First-principles data

We ran DFT-r2SCAN on SrMn2O4 (Ama2) and found that its E_f is -2.40 eV atom⁻¹.

When Rb2PdH2 (I4/mmm) is calculated with DFT-HSE06, the E_f is -0.30 eV atom⁻¹.

We ran DFT-HSE06 on BaBeSiO4 (F-43m) and found that its E_f is -3.02 eV atom⁻¹.

We ran DFT-PBE on TiRuSi (Ima2) and found that its E_f is -0.87 eV atom⁻¹.